Computed values

formula, space group, system, method, result
Cu, Fm-3m, "ordered alloy with Ag on 1 of 16 Cu sites, neutral Cu15Ag cell of symmetry Im-3m, in tension along [110], other stresses relaxed", DFT (PBEsol), true axial stress σt under 1% tensile strain 1.39 GPa; true axial stress σt under 2.5% tensile strain 2.99 GPa; true axial stress σt under 5% tensile strain 4.63 GPa; true axial stress σt under 6.2% tensile strain 4.95 GPa; true axial stress σt under 7.5% tensile strain 5.05 GPa; true axial stress σt under 8.8% tensile strain 4.87 GPa
W, Im-3m, "ordered alloy with Sc substituting for 1 of 16 W atoms, neutral W15Sc cell of symmetry Pm-3m, in tension along [100], other stresses relaxed", RPBE, true axial stress σt under 15% tensile strain 26.8 GPa; true axial stress σt under 17.5% tensile strain 26.1 GPa
MoP, P-6m2, "WC-type structure, in tension along [0001], other stresses relaxed", DFT (PBEsol), true axial stress σt under 1% tensile strain 4.00 GPa; true axial stress σt under 2.5% tensile strain 9.74 GPa; true axial stress σt under 5% tensile strain 18.3 GPa; true axial stress σt under 7.5% tensile strain 24.3 GPa; true axial stress σt under 10% tensile strain 27.0 GPa; true axial stress σt under 12.5% tensile strain 29.2 GPa
Si₂N₂O, Cmc2₁, "sinoite structure, axes c < b < a, in tension along [001], other stresses relaxed", DFT (r2SCAN), true axial stress σt under 1% tensile strain 3.33 GPa; true axial stress σt under 2.5% tensile strain 8.29 GPa; true axial stress σt under 5% tensile strain 16.4 GPa; true axial stress σt under 7.5% tensile strain 24.2 GPa; true axial stress σt under 10% tensile strain 31.5 GPa; true axial stress σt under 12.5% tensile strain 38.0 GPa
Ru, P6₃/mmc, "ordered alloy with Ir substituting for 1 of 16 Ru atoms, neutral Ru15Ir cell of symmetry P-6m2, in tension along [0001], other stresses relaxed", DFT (PBEsol), true axial stress σt under 10.6% tensile strain 46.2 GPa; true axial stress σt under 10.9% tensile strain 45.7 GPa; true axial stress σt under 11.2% tensile strain 46.5 GPa; true axial stress σt under 11.5% tensile strain 46.6 GPa; true axial stress σt under 11.8% tensile strain 46.6 GPa; true axial stress σt under 12.5% tensile strain 46.3 GPa
InAs, F-43m, "in uniaxial strain normal to (100), lateral lattice held", DFT (r2SCAN), true axial stress σt under 1.2% tensile strain 0.98 GPa; true axial stress σt under 3% tensile strain 2.39 GPa; true axial stress σt under 6% tensile strain 4.61 GPa; true axial stress σt under 9% tensile strain 6.61 GPa; true axial stress σt under 12% tensile strain 8.43 GPa; true axial stress σt under 15% tensile strain 10.0 GPa
Mo3Si, Pm-3n, "Cr3Si-type structure, in tension along [110], other stresses relaxed", DFT (PBEsol), true axial stress σt under 1% tensile strain 3.20 GPa; true axial stress σt under 2.5% tensile strain 7.66 GPa; true axial stress σt under 5% tensile strain 14.3 GPa; true axial stress σt under 7.5% tensile strain 19.9 GPa; true axial stress σt under 10% tensile strain 24.2 GPa; true axial stress σt under 12.5% tensile strain 27.2 GPa
RhSi, P2₁3, "B20 structure, in tension along [111], other stresses relaxed", DFT (r2SCAN), true axial stress σt under 15% tensile strain 19.2 GPa; true axial stress σt under 17.5% tensile strain 19.5 GPa; true axial stress σt under 20% tensile strain 19.6 GPa; true axial stress σt under 22.5% tensile strain 19.5 GPa; true axial stress σt under 25% tensile strain 19.1 GPa